Simulation summary

formula, symmetry, system, method, remark, result
BiAuSeS, "R3m, #160", hole carriers, r2SCAN with spin–orbit coupling, "The undoped crystal's own electrons and holes change the coefficient by 10 μV/K or more up to 10¹⁹ per cm³ at 600 K and up to 10²⁰ at 900 K, and the second set's often at heavier doping and lower temperature too. Those values, of which some even have their sign reversed, hang on the gap, and on giving electrons and holes the same relaxation time. r2SCAN usually makes a gap too narrow. HSE06 gives these bands a gap of 0.71 eV", absolute Seebeck coefficient S(T = 600 K) at doping level N = 1e+18 cm⁻³ 11 uV/K; absolute Seebeck coefficient S(T = 600 K) at doping level N = 1e+19 cm⁻³ 454 uV/K; absolute Seebeck coefficient S(T = 600 K) at doping level N = 1e+20 cm⁻³ 352 uV/K; absolute Seebeck coefficient S(T = 600 K) at doping level N = 1e+21 cm⁻³ 163 uV/K
Cu2CdGeSe3S, "Cm, #8", hole carriers, r2SCAN with spin–orbit coupling, "The undoped crystal's own electrons and holes change the coefficient by 10 μV/K or more up to 10¹⁹ per cm³ at 600 K and up to 10²⁰ at 900 K, and the second set's often at heavier doping and lower temperature too. Those values, of which some even have their sign reversed, hang on the gap, and on giving electrons and holes the same relaxation time. r2SCAN usually makes a gap too narrow. HSE06 gives these bands a gap of 0.97 eV", absolute Seebeck coefficient S(T = 600 K) at doping level N = 1e+18 cm⁻³ -73 uV/K; absolute Seebeck coefficient S(T = 600 K) at doping level N = 1e+19 cm⁻³ 404 uV/K; absolute Seebeck coefficient S(T = 600 K) at doping level N = 1e+20 cm⁻³ 280 uV/K; absolute Seebeck coefficient S(T = 600 K) at doping level N = 1e+21 cm⁻³ 124 uV/K
Mg2HgSe3, Cc, electrons, HSE06 with spin–orbit coupling, -, absolute Seebeck coefficient S(T = 600 K) at doping level N = 1e+18 cm⁻³ -367 uV/K; absolute Seebeck coefficient S(T = 600 K) at doping level N = 1e+19 cm⁻³ -181 uV/K; absolute Seebeck coefficient S(T = 600 K) at doping level N = 1e+20 cm⁻³ -57 uV/K
Sr6N2Te3, I4/mmm, holes, r2SCAN with spin–orbit coupling, "The undoped crystal's own electrons and holes change the coefficient by 10 μV/K or more up to 10¹⁸ per cm³ at 900 K, and the second set's often at heavier doping and lower temperature too. Those values hang on the gap, and on giving electrons and holes the same relaxation time. r2SCAN usually makes a gap too narrow. HSE06 gives these bands a gap of 1.59 eV", absolute Seebeck coefficient S(T = 600 K) at doping level N = 1e+18 cm⁻³ 728 uV/K; absolute Seebeck coefficient S(T = 600 K) at doping level N = 1e+19 cm⁻³ 530 uV/K; absolute Seebeck coefficient S(T = 600 K) at doping level N = 1e+20 cm⁻³ 334 uV/K; absolute Seebeck coefficient S(T = 600 K) at doping level N = 1e+21 cm⁻³ 155 uV/K
calcium peroxide, "Pna21, #33", hole carriers, r2SCAN with spin–orbit coupling, "The holes are so heavy that they may hop rather than move in bands, which the calculation assumes", absolute Seebeck coefficient S(T = 600 K) at doping level N = 1e+18 cm⁻³ 863 uV/K; absolute Seebeck coefficient S(T = 600 K) at doping level N = 1e+19 cm⁻³ 664 uV/K; absolute Seebeck coefficient S(T = 600 K) at doping level N = 1e+20 cm⁻³ 466 uV/K; absolute Seebeck coefficient S(T = 600 K) at doping level N = 1e+21 cm⁻³ 269 uV/K
Sr3(BO3)P, "P63/mmc, #194", hole carriers, r2SCAN with spin–orbit coupling, -, absolute Seebeck coefficient S(T = 600 K) at doping level N = 1e+18 cm⁻³ 738 uV/K; absolute Seebeck coefficient S(T = 600 K) at doping level N = 1e+19 cm⁻³ 540 uV/K; absolute Seebeck coefficient S(T = 600 K) at doping level N = 1e+20 cm⁻³ 340 uV/K; absolute Seebeck coefficient S(T = 600 K) at doping level N = 1e+21 cm⁻³ 137 uV/K
MgTiSiO5, Cc, holes, HSE06 with spin–orbit coupling, -, absolute Seebeck coefficient S(T = 600 K) at doping level N = 1e+18 cm⁻³ 834 uV/K; absolute Seebeck coefficient S(T = 600 K) at doping level N = 1e+19 cm⁻³ 635 uV/K; absolute Seebeck coefficient S(T = 600 K) at doping level N = 1e+20 cm⁻³ 437 uV/K; absolute Seebeck coefficient S(T = 600 K) at doping level N = 1e+21 cm⁻³ 239 uV/K
Na2HgPb, F-43m, electrons, r2SCAN with spin–orbit coupling, "The undoped crystal's own electrons and holes change the coefficient by 10 μV/K or more up to 10²⁰ per cm³ at 300 K, up to 10²¹ at 600 K and up to 10²¹ at 900 K, and the second set's often at heavier doping and lower temperature too. Those values hang on the overlap, and on giving electrons and holes the same relaxation time. r2SCAN can close a real gap. HSE06 gives these bands no gap", absolute Seebeck coefficient S(T = 600 K) at doping level N = 1e+18 cm⁻³ -32 uV/K; absolute Seebeck coefficient S(T = 600 K) at doping level N = 1e+19 cm⁻³ -32 uV/K; absolute Seebeck coefficient S(T = 600 K) at doping level N = 1e+20 cm⁻³ -34 uV/K; absolute Seebeck coefficient S(T = 600 K) at doping level N = 1e+21 cm⁻³ -47 uV/K
ordered Hg0.5Zn0.5Te, "Pmn21, #31", CB electrons, r2SCAN with spin–orbit coupling, "The undoped crystal's own electrons and holes change the coefficient by 10 μV/K or more up to 10¹⁸ per cm³ at 900 K, and the second set's often at heavier doping and lower temperature too. Those values hang on the gap, and on giving electrons and holes the same relaxation time. r2SCAN usually makes a gap too narrow. HSE06 gives these bands a gap of 0.69 eV", absolute Seebeck coefficient S(T = 600 K) at doping level N = 1e+18 cm⁻³ -202 uV/K; absolute Seebeck coefficient S(T = 600 K) at doping level N = 1e+19 cm⁻³ -84 uV/K
BaMg2(AsO4)2, "R-3, #148", CB electrons, r2SCAN with spin–orbit coupling, -, absolute Seebeck coefficient S(T = 600 K) at doping level N = 1e+18 cm⁻³ -482 uV/K; absolute Seebeck coefficient S(T = 600 K) at doping level N = 1e+19 cm⁻³ -287 uV/K; absolute Seebeck coefficient S(T = 600 K) at doping level N = 1e+20 cm⁻³ -116 uV/K
LaSiO3F, "P-62c, #190", CB electrons, r2SCAN with spin–orbit coupling, "The electrons are so heavy that they may hop rather than move in bands, which the calculation assumes", absolute Seebeck coefficient S(T = 600 K) at doping level N = 1e+18 cm⁻³ -904 uV/K; absolute Seebeck coefficient S(T = 600 K) at doping level N = 1e+19 cm⁻³ -705 uV/K; absolute Seebeck coefficient S(T = 600 K) at doping level N = 1e+20 cm⁻³ -507 uV/K; absolute Seebeck coefficient S(T = 600 K) at doping level N = 1e+21 cm⁻³ -308 uV/K
Bi4V2O11, "Cm, #8", hole carriers, r2SCAN with spin–orbit coupling, -, absolute Seebeck coefficient S(T = 600 K) at doping level N = 1e+18 cm⁻³ 748 uV/K; absolute Seebeck coefficient S(T = 600 K) at doping level N = 1e+19 cm⁻³ 550 uV/K; absolute Seebeck coefficient S(T = 600 K) at doping level N = 1e+20 cm⁻³ 352 uV/K; absolute Seebeck coefficient S(T = 600 K) at doping level N = 1e+21 cm⁻³ 162 uV/K
ordered Bi2Se2.5S0.5, "C2/m, #12", hole carriers, r2SCAN with spin–orbit coupling, "The undoped crystal's own electrons and holes change the coefficient by 10 μV/K or more up to 10²⁰ per cm³ at 300 K, up to 10²¹ at 600 K and up to 10²¹ at 900 K, and the second set's often at heavier doping and lower temperature too. Those values, of which some even have their sign reversed, hang on the overlap, and on giving electrons and holes the same relaxation time. r2SCAN can close a real gap. HSE06 gives these bands a gap of 0.07 eV", absolute Seebeck coefficient S(T = 600 K) at doping level N = 1e+18 cm⁻³ -64 uV/K; absolute Seebeck coefficient S(T = 600 K) at doping level N = 1e+19 cm⁻³ -59 uV/K; absolute Seebeck coefficient S(T = 600 K) at doping level N = 1e+20 cm⁻³ -4 uV/K; absolute Seebeck coefficient S(T = 600 K) at doping level N = 1e+21 cm⁻³ 108 uV/K
strontium metatantalate, "P4/mmm, #123", CB electrons, r2SCAN with spin–orbit coupling, -, absolute Seebeck coefficient S(T = 600 K) at doping level N = 1e+18 cm⁻³ -565 uV/K; absolute Seebeck coefficient S(T = 600 K) at doping level N = 1e+19 cm⁻³ -368 uV/K; absolute Seebeck coefficient S(T = 600 K) at doping level N = 1e+20 cm⁻³ -184 uV/K; absolute Seebeck coefficient S(T = 600 K) at doping level N = 1e+21 cm⁻³ -47 uV/K
LaBi5O9, "Cm, #8", CB electrons, HSE06 with spin–orbit coupling, -, absolute Seebeck coefficient S(T = 600 K) at doping level N = 1e+18 cm⁻³ -633 uV/K; absolute Seebeck coefficient S(T = 600 K) at doping level N = 1e+19 cm⁻³ -434 uV/K; absolute Seebeck coefficient S(T = 600 K) at doping level N = 1e+20 cm⁻³ -237 uV/K; absolute Seebeck coefficient S(T = 600 K) at doping level N = 1e+21 cm⁻³ -71 uV/K
sodium tetrafluoroaluminate, "Cmcm, #63", hole carriers, r2SCAN with spin–orbit coupling, -, absolute Seebeck coefficient S(T = 600 K) at doping level N = 1e+18 cm⁻³ 812 uV/K; absolute Seebeck coefficient S(T = 600 K) at doping level N = 1e+19 cm⁻³ 614 uV/K; absolute Seebeck coefficient S(T = 600 K) at doping level N = 1e+20 cm⁻³ 416 uV/K; absolute Seebeck coefficient S(T = 600 K) at doping level N = 1e+21 cm⁻³ 218 uV/K
AIS, "Pna21, #33", CB electrons, HSE06 with spin–orbit coupling, -, absolute Seebeck coefficient S(T = 600 K) at doping level N = 1e+18 cm⁻³ -358 uV/K; absolute Seebeck coefficient S(T = 600 K) at doping level N = 1e+19 cm⁻³ -174 uV/K; absolute Seebeck coefficient S(T = 600 K) at doping level N = 1e+20 cm⁻³ -55 uV/K
cubic double perovskite Rb2KBiF6, -, CB electrons, HSE06 with spin–orbit coupling, "The electrons are so heavy that they may hop rather than move in bands, which the calculation assumes", absolute Seebeck coefficient S(T = 600 K) at doping level N = 1e+18 cm⁻³ -793 uV/K; absolute Seebeck coefficient S(T = 600 K) at doping level N = 1e+19 cm⁻³ -595 uV/K; absolute Seebeck coefficient S(T = 600 K) at doping level N = 1e+20 cm⁻³ -396 uV/K; absolute Seebeck coefficient S(T = 600 K) at doping level N = 1e+21 cm⁻³ -190 uV/K
Rb3ScF6, Fm-3m, holes, r2SCAN with spin–orbit coupling, "The holes are so heavy that they may hop rather than move in bands, which the calculation assumes", absolute Seebeck coefficient S(T = 600 K) at doping level N = 1e+18 cm⁻³ 936 uV/K; absolute Seebeck coefficient S(T = 600 K) at doping level N = 1e+19 cm⁻³ 738 uV/K; absolute Seebeck coefficient S(T = 600 K) at doping level N = 1e+20 cm⁻³ 539 uV/K; absolute Seebeck coefficient S(T = 600 K) at doping level N = 1e+21 cm⁻³ 342 uV/K
PZO, "Cm, #8", hole carriers, r2SCAN with spin–orbit coupling, -, absolute Seebeck coefficient S(T = 600 K) at doping level N = 1e+18 cm⁻³ 643 uV/K; absolute Seebeck coefficient S(T = 600 K) at doping level N = 1e+19 cm⁻³ 446 uV/K; absolute Seebeck coefficient S(T = 600 K) at doping level N = 1e+20 cm⁻³ 260 uV/K; absolute Seebeck coefficient S(T = 600 K) at doping level N = 1e+21 cm⁻³ 116 uV/K
monazite-type strontium chromate, -, CB electrons, r2SCAN with spin–orbit coupling, "The electrons are so heavy that they may hop rather than move in bands, which the calculation assumes", absolute Seebeck coefficient S(T = 600 K) at doping level N = 1e+18 cm⁻³ -866 uV/K; absolute Seebeck coefficient S(T = 600 K) at doping level N = 1e+19 cm⁻³ -668 uV/K; absolute Seebeck coefficient S(T = 600 K) at doping level N = 1e+20 cm⁻³ -469 uV/K; absolute Seebeck coefficient S(T = 600 K) at doping level N = 1e+21 cm⁻³ -270 uV/K
BaGe6N8, "Imm2, #44", CB electrons, HSE06 with spin–orbit coupling, -, absolute Seebeck coefficient S(T = 600 K) at doping level N = 1e+18 cm⁻³ -630 uV/K; absolute Seebeck coefficient S(T = 600 K) at doping level N = 1e+19 cm⁻³ -433 uV/K; absolute Seebeck coefficient S(T = 600 K) at doping level N = 1e+20 cm⁻³ -243 uV/K; absolute Seebeck coefficient S(T = 600 K) at doping level N = 1e+21 cm⁻³ -95 uV/K
LuAgSi, "P-62m, #189", hole carriers, HSE06 with spin–orbit coupling, -, absolute Seebeck coefficient S(T = 600 K) at doping level N = 1e+18 cm⁻³ -18 uV/K; absolute Seebeck coefficient S(T = 600 K) at doping level N = 1e+19 cm⁻³ -17 uV/K; absolute Seebeck coefficient S(T = 600 K) at doping level N = 1e+20 cm⁻³ -13 uV/K; absolute Seebeck coefficient S(T = 600 K) at doping level N = 1e+21 cm⁻³ 47 uV/K
Ag2HgGeTe3Se, Cm, holes, r2SCAN with spin–orbit coupling, "The undoped crystal's own electrons and holes change the coefficient by 10 μV/K or more up to 10¹⁸ per cm³ at 300 K, up to 10¹⁹ at 600 K and up to 10²⁰ at 900 K, and the second set's often at heavier doping and lower temperature too. Those values, of which some even have their sign reversed, hang on the gap, and on giving electrons and holes the same relaxation time. r2SCAN usually makes a gap too narrow. HSE06 gives these bands a gap of 0.38 eV", absolute Seebeck coefficient S(T = 600 K) at doping level N = 1e+18 cm⁻³ -76 uV/K; absolute Seebeck coefficient S(T = 600 K) at doping level N = 1e+19 cm⁻³ 77 uV/K; absolute Seebeck coefficient S(T = 600 K) at doping level N = 1e+20 cm⁻³ 168 uV/K; absolute Seebeck coefficient S(T = 600 K) at doping level N = 1e+21 cm⁻³ 86 uV/K
BaCuScS3, "Cmcm, #63", CB electrons, r2SCAN with spin–orbit coupling, "The undoped crystal's own electrons and holes change the coefficient by 10 μV/K or more up to 10¹⁸ per cm³ at 900 K, and the second set's often at heavier doping and lower temperature too. Those values hang on the gap, and on giving electrons and holes the same relaxation time. r2SCAN usually makes a gap too narrow. HSE06 gives these bands a gap of 1.76 eV", absolute Seebeck coefficient S(T = 600 K) at doping level N = 1e+18 cm⁻³ -562 uV/K; absolute Seebeck coefficient S(T = 600 K) at doping level N = 1e+19 cm⁻³ -365 uV/K; absolute Seebeck coefficient S(T = 600 K) at doping level N = 1e+20 cm⁻³ -180 uV/K; absolute Seebeck coefficient S(T = 600 K) at doping level N = 1e+21 cm⁻³ -57 uV/K
Zn2Sn2SbAs3, C2, electrons, HSE06 with spin–orbit coupling, -, absolute Seebeck coefficient S(T = 600 K) at doping level N = 1e+18 cm⁻³ -214 uV/K; absolute Seebeck coefficient S(T = 600 K) at doping level N = 1e+19 cm⁻³ -114 uV/K; absolute Seebeck coefficient S(T = 600 K) at doping level N = 1e+20 cm⁻³ -98 uV/K
Sr2Ca2Bi2O, "I4/mmm, #139", hole carriers, HSE06 with spin–orbit coupling, -, absolute Seebeck coefficient S(T = 600 K) at doping level N = 1e+18 cm⁻³ 476 uV/K; absolute Seebeck coefficient S(T = 600 K) at doping level N = 1e+19 cm⁻³ 285 uV/K; absolute Seebeck coefficient S(T = 600 K) at doping level N = 1e+20 cm⁻³ 124 uV/K
gamma-lithium beryllium silicate, -, hole carriers, r2SCAN with spin–orbit coupling, -, absolute Seebeck coefficient S(T = 600 K) at doping level N = 1e+18 cm⁻³ 766 uV/K; absolute Seebeck coefficient S(T = 600 K) at doping level N = 1e+19 cm⁻³ 568 uV/K; absolute Seebeck coefficient S(T = 600 K) at doping level N = 1e+20 cm⁻³ 374 uV/K; absolute Seebeck coefficient S(T = 600 K) at doping level N = 1e+21 cm⁻³ 203 uV/K
LaYZn2As2O2, "P4mm, #99", hole carriers, r2SCAN with spin–orbit coupling, "The undoped crystal's own electrons and holes change the coefficient by 10 μV/K or more up to 10¹⁸ per cm³ at 900 K, and the second set's often at heavier doping and lower temperature too. Those values hang on the gap, and on giving electrons and holes the same relaxation time. r2SCAN usually makes a gap too narrow. HSE06 gives these bands a gap of 1.48 eV", absolute Seebeck coefficient S(T = 600 K) at doping level N = 1e+18 cm⁻³ 617 uV/K; absolute Seebeck coefficient S(T = 600 K) at doping level N = 1e+19 cm⁻³ 421 uV/K; absolute Seebeck coefficient S(T = 600 K) at doping level N = 1e+20 cm⁻³ 240 uV/K; absolute Seebeck coefficient S(T = 600 K) at doping level N = 1e+21 cm⁻³ 89 uV/K
Bi3AsS3, "P21/m, #11", hole carriers, HSE06 with spin–orbit coupling, -, absolute Seebeck coefficient S(T = 600 K) at doping level N = 1e+18 cm⁻³ 38 uV/K; absolute Seebeck coefficient S(T = 600 K) at doping level N = 1e+19 cm⁻³ 124 uV/K; absolute Seebeck coefficient S(T = 600 K) at doping level N = 1e+20 cm⁻³ 154 uV/K; absolute Seebeck coefficient S(T = 600 K) at doping level N = 1e+21 cm⁻³ 66 uV/K
Ruddlesden-Popper barium orthoplumbate, "I4/mmm, #139", CB electrons, HSE06 with spin–orbit coupling, -, absolute Seebeck coefficient S(T = 600 K) at doping level N = 1e+18 cm⁻³ -476 uV/K; absolute Seebeck coefficient S(T = 600 K) at doping level N = 1e+19 cm⁻³ -281 uV/K; absolute Seebeck coefficient S(T = 600 K) at doping level N = 1e+20 cm⁻³ -114 uV/K
Ca4Bi6O13, "Amm2, #38", hole carriers, r2SCAN with spin–orbit coupling, -, absolute Seebeck coefficient S(T = 600 K) at doping level N = 1e+18 cm⁻³ 695 uV/K; absolute Seebeck coefficient S(T = 600 K) at doping level N = 1e+19 cm⁻³ 497 uV/K; absolute Seebeck coefficient S(T = 600 K) at doping level N = 1e+20 cm⁻³ 304 uV/K; absolute Seebeck coefficient S(T = 600 K) at doping level N = 1e+21 cm⁻³ 133 uV/K